First-principles data

Q: What does MPB, on r²SCAN with the gap of HSE06 give for cubic spinel In₂ZnO₄?
A: The minimum center-to-center spacing of two waveguides at a wavelength of 633 nm is 1148 nm.

Q: What does MPB, on r²SCAN with the gap of HSE06 give for Y₅Si₃N₉ (Cmce)?
A: The minimum center-to-center spacing of two waveguides at a wavelength of 633 nm is 720 nm.

Q: What does MPB, on r²SCAN+rVV10 with the gap of HSE06 give for antifluorite Na₂S (Fm3̄m)?
A: The minimum center-to-center spacing of two waveguides at a wavelength of 633 nm is 1372 nm.

Q: What does MPB, on r²SCAN+rVV10 with the gap of HSE06 give for ordered MgSe₀.₇₅S₀.₂₅ (R3m)?
A: The minimum center-to-center spacing of two waveguides at a wavelength of 633 nm is 1005 nm.

Q: What does MPB, on r²SCAN with the gap of HSE06 give for W₃ZnK₄O₁₂ (P1̄)?
A: The minimum center-to-center spacing of two waveguides at a wavelength of 633 nm is 1791 nm.

Q: What does MPB, on r²SCAN give for Sn₇Ti₃O₂₀ (Cmmm) (gap: own, wavelength: 633, height: 127)?
A: The minimum center-to-center spacing of two waveguides at a wavelength of 633 nm is 815 nm.

Q: What does MPB, on r²SCAN with the gap of HSE06 give for ordered Zr₀.₇₅Ti₀.₂₅GeO₃ (Pm)?
A: The minimum center-to-center spacing of two waveguides at a wavelength of 633 nm is 884 nm.